Simulation summary

r2SCAN+rVV10 shifted to the HSE06 gap run on PbHgPuBr6 (#149) finished: refractive index at long wavelengths = 2.39, electronic permittivity = 5.73, refractive index at 589 nm = 1.85, birefringence at long wavelengths = 0.141, birefringence at 589 nm = 0.236, onset of direct absorption at 1 per μm = 1.00 eV
r2SCAN+U run on Sr4CmTi5O15 (C2/m) finished: sizes of spin moments (with spin-orbit coupling, Cm) = 6.49 μB, net spin moment (with spin-orbit coupling) = 5.87 μB per formula unit
DFT-r2SCAN run on VCr2Pd8 (#12) finished: mean Bader basin volume (V) = 10.1 Å³, mean Bader basin volume (Cr) = 10.9 Å³, mean Bader basin volume (Pd) = 16.2 Å³
DFT-HSE06 run on Ba3(PO4)2 (P21/c) finished: theoretical least direct gap = 5.87 eV, theoretical band gap with spin-orbit coupling = 5.81 eV
DFT-r2SCAN run on MgWO4 (magnesium wolframate) (#141) finished: electron mass (in the ab plane) = 2.1 m_e, electron mass (along c) = 1.4 m_e
DFT-r2SCAN run on B33 HfPt (#63) finished: elastic constant (C44) = 93.9 GPa, elastic constant (C55) = 107 GPa, elastic constant (C66) = 25.2 GPa
r2SCAN+rVV10 run on C17H16N4O2 (#2) finished: volume = 9.2 Å³/atom
r2SCAN + spin-orbit coupling run on C11H9Cl2NO2 (#2) finished: r2SCAN gap with the coupling = 3.07 eV